t-Hf0.5Zr0.5O2 (space group P42/nmc) co-doped with 6.25% La and 6.25% Gd on cation sites plus 3.12% compensating V_O per O site, stress-free, Hf14Zr14La2Gd2O62 SQS supercell, one configuration by PBEsol (remark: not checked against measurements; the tetragonal cell is distorted, and is tetragonal only on average) -> mean optical dielectric constant 5.27
amorphous Ga-Zn mixed oxide with a molar Ga-to-Zn ratio of 2:1, Ga atom (bonded to 4 O; 3.30 Å from the defect) at an O vacancy (charge +2; the missing O was bonded to 3 Ga; nearest metals Ga at 2.7 Å, Ga at 2.7 Å, Ga at 3.3 Å, Zn at 3.3 Å and Ga at 3.3 Å) by LAK on r2SCAN geometries (remark: such values missed their lab check; a learned potential made the glass) -> ⁷¹Ga quadrupole coupling constant (C_Q) -19.7 MHz
amorphous In-Ga-Zn oxide (In:Ga:Zn = 3:1:1), In atom (bonded to 4 O at 2.06 to 2.11 Å), defect-free, quenched sample 8 by LAK on r2SCAN geometries (remark: such values missed their lab check, which had only other elements; a learned potential made the glass) -> ¹¹⁵In quadrupolar coupling constant C_Q -108 MHz
Ge(111), with one Br on each top Ge atom, etch step (*Ge)3GeBr + H(g) → (*Ge)2GeHBr + *Ge• (H• breaking the Ge-Ge back bond), 1.25 nm² cell by r2SCAN+rVV10 -> change in the slab's outward dipole per simulation cell from the unreacted surface to the products before desorption 0.01 e Å
wurtzite aluminum nitride (space group #186), nearest-neighbor v_Al–Si_Al pair, charge +1, spin 3/2, about C1 symmetry, nucleus: Si with 4 N at 1.70 to 1.79 Å, part of the defect, 5.02 Å from the atom with the most spin by r2SCAN on HSE06 geometries (remark: the ground state is unsure; the isotropic part lacks core polarization) -> isotropic hyperfine interaction with the ²⁹Si nucleus 3.42 MHz, ²⁹Si anisotropic hyperfine parameter b (with A∥ = a + 2b) -0.16 MHz
the aqueous cleavage of the Ga-N bond of GaCl2(H2O)-NHGa(OH)2(H2O) (a cluster model of GaN) by acid hydrolysis with H3O⁺, 3 further explicit waters, etchant at 1 mol/L, hydrolysis by ωB97M-V/C-PCM//B3LYP-D4 (remark: this method missed its lab check; includes the metal's uptake of water; the metal may hold too few waters; forms with a further bridge, which can be much lower, were left out) -> reactant-complex free energy at 25 °C, referenced to the free reactants -18.9 kJ/mol, ΔG(separated reactants → TS) at 25 °C for Ga–N rupture 50.6 kJ/mol, product-complex free energy at 25 °C, referenced to the free reactants -45.1 kJ/mol
aqueous oxidation of the Si-Si bond of Si(OH)3-SiH2BH3⁻ (a cluster model of boron-doped silicon) by H2O2, 3 additional explicit water molecules, 1 M etchant, single-step oxidation by PBE0-D3(BJ)/SMD//B3LYP-D4 (remark: this method missed its lab check) -> free energy of activation ΔG_act (25 °C, max. rise from reactants or any prior minimum) 107.7 kJ/mol, log10 of the Eyring rate constant per bond (s⁻¹) at 25 °C and 1 M etchant -6.1
bare Mo(110), C atom (in C2H6FSi; bonded to 3 H and Si, and to Mo of the surface) of reacted SiMe3F (split into C2H6FSi (on Mo) and CH3 (on Mo)), coverage 0.89 per nm² by r2SCAN on r2SCAN+rVV10 geometries (remark: other products may be lower) -> Bader charge on C in the ground state -0.78 e, QTAIM charge of C in the presence of the core hole, including the hole's charge -1.41 e, adsorbate Bader electron gain in the core-hole state (overstates charge transfer) 0.60